MgGeO2 (Cmc21, No. 36); revPBE; directionally averaged hole effective mass (harmonic mean): 0.998 m_0
Pt6GeSi2 (P-62m, No. 189); DFT (PBEsol); DOS near EF (about ±0.2 eV): 0.207 states/eV per atom
Ta3NbSe16I2 (F222, No. 22), +1% uniaxial strain along [001]; PET-OMat-S+D3(BJ) (machine-learned potential); E_strain: 0.431 meV atom⁻¹; uniaxial stress σ (positive in tension): 0.542 GPa
Ti-Ta-Co compound TiTaCo6 (P4/mmm, No. 123), +3% biaxial strain in the (100) plane; DFT (PBE); DOS near EF (about ±0.2 eV): 1.080 states/eV per atom; spin polarization near the Fermi level: -71.80 %; largest on-site spin moment: 1.118 μB; E_strain: 14.29 meV atom⁻¹; average in-plane stress (σxx + σyy)/2 (tensile > 0): 6.273 GPa
Ge9Si (R3m); DFT (PBE) (remark: doubtful: it includes the strain energy of another functional's geometry); E_form: 0.0 eV/atom
cubic perovskite SrTiO3, +2% biaxial strain in the (001) plane; DFT (PBE); E_strain: 10.15 meV atom⁻¹; average in-plane stress (σxx + σyy)/2 (tensile > 0): 6.255 GPa
SnSSe, nanosheet; DFT-LDA (remark: doubtful); VBM depth below vacuum: 6.5 eV
TaVO5 (tantalum vanadium oxide) (P2/m, No. 10), at 15 GPa; hybrid DFT (HSE06); theoretical electronic band gap: 2.5 eV